Calculated properties

Fr2Cu2HfSe4 in C222
functional: HSE
computed VBM–CBM gap: 2.73 eV

Sr2Pd3CuAs4 in P-4m2
functional: r²SCAN
enthalpy of formation: -0.77 eV per atom

LaPaPt2Ge2 in P-3m1
functional: r²SCAN
ħω_p (intraband, unscreened): 1.51 eV
minimum Drude plasma frequency over polarization directions: 0.95 eV
lowest plasmon excitation energy: 14.88 eV
solar absorptance at zero transmittance: 51 %
T_vis of a 10 nm film: 31 %
hyperbolic spectral bandwidth Δ(ħω): 0.00 eV

ZrTiCS in P-6m2
functional: r²SCAN
reflectance trough wavelength: 440 nm
reflectance at the dip: 32 %

Na2B2O4(OH)4·6H2O in P-1
functional: r2SCAN+rVV10
elastic stiffness C24: 2.4 GPa
elastic stiffness C25: -6.1 GPa
elastic stiffness C26: 2.9 GPa
elastic stiffness C34: -1.4 GPa
elastic stiffness C35: -5.0 GPa
elastic stiffness C36: 1.6 GPa

YRh3Si2 in Imma
functional: r²SCAN
average partial charge on yttrium by Bader partitioning: 1.81 e
average partial charge on rhodium by Bader partitioning: -0.99 e
average partial charge on silicon by Bader partitioning: 0.57 e

Na4Cr3USe8 in R-3m
functional: r²SCAN
N(E_F) with SOC: 0.21 per eV per atom

RbLiMn2I8 in P-3
functional: r2SCAN+U+rVV10
m(Mn): 4.36 μ_B

LaGaGe in Cc
functional: r²SCAN
imaginary dielectric function ε_2 (interband only) at 0.5 eV: 63
imaginary dielectric function ε_2 (interband only) at 0.75 eV: 43
imaginary dielectric function ε_2 (interband only) at 1 eV: 34
imaginary dielectric function ε_2 (interband only) at 1.25 eV: 28
imaginary dielectric function ε_2 (interband only) at 1.5 eV: 24
imaginary dielectric function ε_2 (interband only) at 2 eV: 16

Y3NiZn3 in Imm2
functional: r²SCAN
average partial charge on yttrium by Bader partitioning: 1.53 e
average partial charge on nickel by Bader partitioning: -1.17 e
average partial charge on zinc by Bader partitioning: -1.14 e

Cu2Zn in Cmmm
functional: r²SCAN
electric field gradient V_zz at Zn: -0.63 ×10²¹ V/m²
zinc electric field gradient (EFG) asymmetry parameter: 0.26
magnitude of the Zn quadrupole coupling constant: 1.86 MHz
maximum zinc nuclear quadrupole resonance (NQR) frequency: 0.552 MHz

SrHBr in P4/nmm
functional: r²SCAN
slope of E_g versus pressure: -83.7 meV/GPa
computed volume deformation potential of the band gap a_V: 2.92 eV
computed dE_g^dir/d ln V: 2.92 eV
bulk modulus: 34.9 GPa